First-principles data

B2 RhY | DFT-LDA (remark: without LO-TO splitting) | maximum zone-center phonon frequency (no LO-TO splitting) 149 cm^-1
Al4P3As (space group R3m) | PET-OMAD-S (machine-learned potential) | polycrystalline shear modulus in the Voigt-Reuss-Hill approximation 41.08 GPa | Young's modulus (Voigt–Reuss–Hill average) 105.0 GPa | elastic stiffness c11 142.4 GPa | elastic stiffness c12 52.13 GPa | elastic stiffness c13 42.71 GPa | elastic stiffness c33 151.1 GPa